Computed values

crystal & system & functional & remark & result \\
\hline
HCOOH* → COOH* + H* on Mo(110) already carrying 7.1 × 10¹⁴ F adatoms/cm² & cell cross-section 1.12 nm^2 & RPBE//rev-vdW-DF2 & not checked against measurements; the layer rearranges into a higher form than its reference, and a lower one may exist & ΔE of reaction with adsorbates at infinite separation -0.43 eV \\
α-quartz SiO2(0001) with 9.7 F per nm² & etch step (*O)2SiF2 + ClF3(g) → (*O)SiF3 + *OClF2 (ClF3 breaking the Si-O back bond), 1.44 nm^2 surface supercell & ωB97M-V//r2SCAN+rVV10 with a CCSD(T) cluster correction & not checked against measurements; other bonds change too & reaction energy from the separated reactants to the product 0.45 eV \\
the reaction CHCCHCC* → CCCHCC* + H* on Sc/Si-terminated ScSi(010) (axes c < a < b) & - & rev-vdW-DF2 & not checked against measurements & ΔE of reaction with adsorbates at infinite separation 0.07 eV \\
the reaction cyclo[CH(O)CH2CH2CHCHCH2CH2CH]* → cod* + O* on Rh(211) & cod: 1,5-cyclooctadiene & rev-vdW-DF2 & not checked against measurements & ΔE of reaction with adsorbates at infinite separation -0.75 eV \\
reaction Al(N(CH3)2)2(Cp)* → Al(N(CH3)2)(Cp)* + N(CH3)2* on Al-terminated γ-TiAl(110) & - & optB88-vdW//rev-vdW-DF2 & this method puts whole depositions too far uphill & ΔE of reaction with adsorbates at infinite separation -0.29 eV \\
clean Cu(111) & reaction CH3S* → CH3* + S* at a full inhibitor layer of methanethiol (bound by MeSH → CH3S* + ½ H2; 6.1 per nm²), simulation cell cross-section 1.48 nm² & rev-vdW-DF2//r2SCAN+rVV10 & r2SCAN+rVV10 missed its lab check on layers' densities and losses; other bonds change too; the products may lie far above their lowest places & reaction energy excluding product desorption 0.56 eV \\
hydroxylated monoclinic HfO$_{2}$($\bar{1}$11) surface with terminal and bridging OH densities of 2.3 and 2.3 nm⁻², respectively & reaction O-H* + Hf(MeCp)2Me(OMe) → O-Hf(MeCp)2(OMe)* + CH4 (first ligand exchange), periodic surface cell, 1.31 nm² & r2SCAN+rVV10 & not checked against measurements; other bonds change too & reaction energy ΔE, separated reactants → separated products -2.72 eV; energy change from separated reactants to products still adsorbed on the surface -3.09 eV; energy cost of desorbing the gaseous product from the surface 0.37 eV \\
amorphous Al$_{2}$O$_{3}$ with 7.2×10¹⁴ OH/cm² & reaction [C2H5O]* + MoCl5 → Cl* + [C2H5O]MoCl4 at a full inhibitor layer of ethanol (bound by EtOH + OH* → C2H5O* + H2O; 5.4 per nm²), simulation cell cross-section 1.11 nm² & optB88-vdW//r2SCAN+rVV10 & not checked against measurements; in the adsorbed product the ligand only bridges to the surface; one patch of a glass that a learned potential made; the slab has a lower form & ΔE, separated reactants → adsorbed products -1.90 eV \\
hydroxylated monoclinic ZrO2(-111), with 4.5 bridging OH per nm² & reaction O-H* + O-Zr(NEtMe)3* → (O)2Zr(NEtMe)2* + HNEtMe (later ligand exchange; following O-H* + Zr(NEtMe)4 → O-Zr(NEtMe)3* + HNEtMe; the grafted Zr is bonded to two O of the surface), 1.33 nm² cell & rev-vdW-DF2//r2SCAN+rVV10 & not checked against measurements & reaction energy including product desorption, at the best site found 0.60 eV; ΔE$_{r}$ to the adsorbed product state, prior to desorption 0.45 eV \\
Nb(110) with 7.3 F per nm² on its terrace & etch step *NbF3 + *F → NbF4(g) (the Nb is an adatom, and takes F from the terrace), 1.23 nm² cell & rev-vdW-DF2//r2SCAN+rVV10 & not checked against measurements & reaction energy with the products still adsorbed -0.06 eV; reaction energy to the adsorbed product in its lowest form found -0.35 eV \\
formation of MoNCl$_{4}$* and H* from Mo(NH)Cl$_{4}$* on the Mo/N-terminated β-Mo$_{2}$N(001) slab & - & RPBE//rev-vdW-DF2 & this method puts whole depositions too far uphill & ΔE of reaction with adsorbates at infinite separation 0.27 eV \\
RuOF* → RuO* + F* on Ru(0001) already carrying 5.9 × 10¹⁴ I adatoms/cm² & cell cross-section 1.02 nm^2 & r2SCAN+rVV10//rev-vdW-DF2 & this method puts whole depositions too far uphill & ΔE of reaction with adsorbates at infinite separation -0.41 eV \\
reaction Ir(MeCp)(chd)* + O* → Ir(MeCp)* + cyclo[CH(O)CHCH2CH2CHCH]* on Ir(111) & chd: 1,3-cyclohexadiene & r2SCAN+rVV10//rev-vdW-DF2 & this method puts whole depositions too far uphill & ΔE of reaction with adsorbates at infinite separation -2.83 eV \\
clean TiN(100) & reaction HfCl4 → HfCl3* + Cl* at a full inhibitor layer of acetylacetone (enol) (bound by Hacac → C5H7O2* + ½ H2; 3.4 per nm²), simulation cell cross-section 1.78 nm² & r2SCAN+rVV10 & not checked against measurements & ΔE, separated reactants → adsorbed products -0.03 eV \\
surface step AlH$_{3}$(N(CH$_{3}$)$_{3}$)* → AlH$_{2}$(N(CH$_{3}$)$_{3}$)* + H* on the Al/Rh-terminated RhAl(110) surface & - & r2SCAN+rVV10//rev-vdW-DF2 & this method puts whole depositions too far uphill & ΔE of reaction with adsorbates at infinite separation -0.01 eV \\
the reaction Al(CH3CH(CH2)CH3)2(Me-amd)* → Al(CH3CH(CH2)CH3)(Me-amd)* + CH3CH(CH2)CH3* on Al-terminated θ-CuAl2(001) & Me-amd: N,N'-dimethylacetamidinate & rev-vdW-DF2 & this method puts whole depositions too far uphill & ΔE of reaction with adsorbates at infinite separation -0.19 eV \\